According to LAK + Landauer transport, N solute at the Ir Σ5(310)[001] STGB (fcc) (interstitial segregant, 4.28 atoms/nm² of boundary) (remark: the same calculation in r2SCAN missed its lab check on pure metals' clean boundaries; the solute changed the boundary's structure; the functionals differ widely on the added resistance; may not be converged) has a change in specific resistance relative to the clean grain boundary of -0.002 fΩ m², a specific resistance (resistance × area) of 0.818 fΩ m², a mean electron reflectance of 62.2 % and a Landauer conductance per unit area of 0.7612 ×10¹⁵ S/m². According to LAK + Landauer transport, interstitial C at the asymmetric 86° grain boundary (8 -9 1 5)/(4 -3 -1 -15) in hcp Ru (site ranked 53 of 84 from the most stable by a learned potential, 0.97 solute atoms per nm²) (remark: the same calculation in r2SCAN missed its lab check on pure metals' clean boundaries) has a change in specific resistance relative to the clean grain boundary of 0.017 fΩ m², a specific resistance (resistance × area) of 0.839 fΩ m², a mean probability of electron backscattering into the (8 -9 1 5) grain for incidence from that grain of 55.0 %, a mean probability of electron backscattering into the (4 -3 -1 -15) grain for incidence from that grain of 60.9 % and a Landauer conductance per unit area of 0.6912 ×10¹⁵ S/m². At the PBEsol + Landauer transport level, Sn solute at the bcc Mo Σ3 (110) twist boundary (solute in place of Mo, solute density per area 2.37 nm⁻²) (remark: the same calculation in r2SCAN missed its lab check on pure metals' clean boundaries; may not be converged) shows a change in specific resistance relative to the clean grain boundary of 0.236 fΩ m², a specific resistance (resistance × area) of 0.977 fΩ m², a mean electron reflectance of 53.9 % and a Landauer conductance per unit area of 0.5519 ×10¹⁵ S/m². According to r2SCAN + Landauer transport, the CsCl-type NiAl Σ3 (112)[1-10] symmetric tilt boundary with Mg replacing Ni (4.98 solute atoms/nm²) (remark: this method missed its lab check on pure metals' clean boundaries; the solute changed the boundary's structure; may not be converged) has a change in specific resistance relative to the clean grain boundary of 0.131 fΩ m², a specific resistance (resistance × area) of 0.422 fΩ m², a mean electron reflectance of 30.6 % and a Landauer conductance per unit area of 0.7264 ×10¹⁵ S/m². At the LAK + Landauer transport level, titanium at the (001) twist boundary (Σ5) of fcc rhodium (solute in place of Rh, solute density per area 1.38 nm⁻²) (remark: the same calculation in r2SCAN missed its lab check on pure metals' clean boundaries; may not be converged) shows a change in specific resistance relative to the clean grain boundary of 0.046 fΩ m², a specific resistance (resistance × area) of 0.421 fΩ m², a mean electron reflectance of 50.3 % and a Landauer conductance per unit area of 1.193 ×10¹⁵ S/m². According to LDA + Landauer transport, Mn substituting for Sc at the Σ5 (310)[001] symmetric tilt grain boundary in L12 Al3Sc (1.89 solute atoms/nm²) (remark: the same calculation in r2SCAN missed its lab check on pure metals' clean boundaries; what a magnetic solute adds depends strongly on the functional; may not be converged) has a change in specific resistance relative to the clean grain boundary of 0.31 fΩ m², a specific resistance (resistance × area) of 2.08 fΩ m², a mean electron reflectance of 54.6 % and a Landauer conductance per unit area of 0.2631 ×10¹⁵ S/m². According to r2SCAN + Landauer transport, O at the Σ7 (321)[-111] symmetric tilt grain boundary in fcc Cu (interstitial, 4.18 solute atoms per nm²) (remark: this method missed its lab check on pure metals' clean boundaries; the solute changed the boundary's structure; may not be converged) has a change in specific resistance relative to the clean grain boundary of 0.53 fΩ m², a specific resistance (resistance × area) of 0.686 fΩ m², a mean electron reflectance of 44.0 % and a Landauer conductance per unit area of 0.6405 ×10¹⁵ S/m². At the PBEsol + Landauer transport level, the CsCl-type RuAl Σ3 (112)[1-10] symmetric tilt boundary with W replacing Ru (4.59 solute atoms/nm²) (remark: the same calculation in r2SCAN missed its lab check on pure metals' clean boundaries; the solute changed the boundary's structure; may not be converged) shows a change in specific resistance relative to the clean grain boundary of 0.773 fΩ m², a specific resistance (resistance × area) of 1.40 fΩ m², a mean electron reflectance of 65.6 % and a Landauer conductance per unit area of 0.4703 ×10¹⁵ S/m². At the LAK + Landauer transport level, an interstitial boron impurity at the (110) twin plane of NiSi (MnP prototype) (1.47 solute atoms/nm²) (remark: the same calculation in r2SCAN missed its lab check on pure metals' clean boundaries; may not be converged) shows a change in specific resistance relative to the clean grain boundary of 0.050 fΩ m², a specific resistance (resistance × area) of 1.24 fΩ m², a mean electron reflectance of 42.6 % and a Landauer conductance per unit area of 0.3441 ×10¹⁵ S/m². At the LAK + Landauer transport level, substitutional Ti on Cu sites at the θ-CuAl2 (112)[1-10] symmetric tilt boundary (1.21 solute atoms/nm²) (remark: the same calculation in r2SCAN missed its lab check on pure metals' clean boundaries; may include another fault beside the boundary; a lower structure may exist; may not be converged) shows a change in specific resistance relative to the clean grain boundary of 0.204 fΩ m², a specific resistance (resistance × area) of 0.816 fΩ m², a mean electron reflectance of 44.3 % and a Landauer conductance per unit area of 0.5427 ×10¹⁵ S/m². According to LAK + Landauer transport, W on the Si sublattice at the (011) twin in C54 TiSi2 (coverage of 3.53 solute atoms per nm², with c the longest axis and a the shortest) (remark: the same calculation in r2SCAN missed its lab check on pure metals' clean boundaries; may not be converged) has a change in specific resistance relative to the clean grain boundary of 0.817 fΩ m², a specific resistance (resistance × area) of 1.63 fΩ m², a mean electron reflectance of 50.1 % and a Landauer conductance per unit area of 0.3071 ×10¹⁵ S/m². At the PBEsol + Landauer transport level, interstitial H at the Σ9 (221)[1-10] symmetric tilt grain boundary in fluorite CoSi2 (0.79 solute atoms/nm²) (remark: the same calculation in r2SCAN missed its lab check on pure metals' clean boundaries; may not be converged) shows a change in specific resistance relative to the clean grain boundary of 0.020 fΩ m², a specific resistance (resistance × area) of 1.91 fΩ m², a mean electron reflectance of 61.0 % and a Landauer conductance per unit area of 0.3195 ×10¹⁵ S/m².